- pristine wurtzite ZnO(10-10), surface Zn atom (bonded to 3 O, and to Cl of the adsorbate; level with the adsorbate-free surface's top heavy atom; Zn-O 1.94 to 2.08 Å, Zn-adsorbate Cl 2.29 Å) beside reacted HCl (split into Cl (on Zn) and H (on O)), coverage 0.75 × 10¹⁴ cm⁻²: PBEsol ΔSCF on r2SCAN+rVV10 geometries (remark: its lab check passed, but had no case like this; other products may be lower) Zn 2p3/2 CLS relative to the substrate component 0.84 eV